* diniobium carbide, slab model of the (010) surface, roughly 8 Å in thickness, outermost Nb sites occupied by V: PBEsol workfunction 3.9 eV
* MoCoNi(11-20) slab (P3m1), 3.9 Å slab: rev-vdW-DF2+SOC workfunction 4.6 eV
* TaIr(100) slab (Pmma), 20.6 Å slab: r2SCAN workfunction 4.4 eV
* Hf4ZrSTe9 (Cm), two-dimensional crystal, 1-layer slab: rVV10 workfunction 4.9 eV
* Mn2Fe3Co2, slab model of the (110) surface, thickness t ≈ 11 Å (ordered-cell indices): WC workfunction 4.5 eV
* FeCo4Ni8(001) slab (C2/m), 10.1 Å slab: HISS workfunction 4.0 eV
* SrPd2Au4 (I4/mmm), (100) surface, 3.5 Å film: PBEsol workfunction 5.5 eV
* Ni3In4(001) slab (C2/m), 4.9 Å slab: PBEsol workfunction 4.3 eV
* Zr3Zn4In2(110) slab (C2/m), 7.9 Å slab: HSE06 workfunction 4.2 eV
* LuAgSn, slab model of the (10-10) surface, roughly 8 Å in thickness, outermost Ag sites occupied by Li: HSE06 workfunction 3.7 eV
* Ti5In4Ga(110) slab (P4/mmm), 6.2 Å slab: PBEsol workfunction 4.2 eV
* RhPd2In6(11-20) slab (P-3m1), 4.5 Å slab: PBEsol workfunction 4.3 eV
* VRh5(010) slab (Cmmm), 22.5 Å slab: v2-sregTM workfunction 4.8 eV
* LaGa2Al4(100) slab (Cmmm), 10.6 Å slab: LDA workfunction 4.1 eV
* CaPtGeSi2(100) slab (I4mm), 10.7 Å slab: PBEsol workfunction 4.1 eV
* Ca5RhPd4(110) slab (P4/mmm), 9.9 Å slab: PBEsol workfunction 3.1 eV
* DySI (Pmmn), two-dimensional crystal, 2L: rVV10 (remark: not the ground state) workfunction 6.1 eV
* PtBiSe(001) slab (P2_13), 9.7 Å slab: MS-PBEl workfunction 4.4 eV
* Pd2Ga2Al (P-3m1), (0001) surface, 10.3 Å film: HSE06 workfunction 4.3 eV
* BaPdAgZn(11-20) slab (R3m), 6.7 Å slab: OFR2 workfunction 3.1 eV
* hexagonal titanium diboride(10-11) slab, 12.1 Å slab: LDA workfunction 4.9 eV [experimental value: TiB2 (P6/mmm): work function 4.19 eV]
* Sc3RhGaAl2Sn2(010) slab (Amm2), 6.0 Å slab: HSE06 workfunction 4.0 eV
* Au2AgIn (I-4m2), (100) surface, 4.1 Å film: HSE06 (remark: doubtful) workfunction 4.1 eV
* Ti2Nb, slab model of the (001) surface, thickness t ≈ 13 Å: r2SCAN workfunction 3.3 eV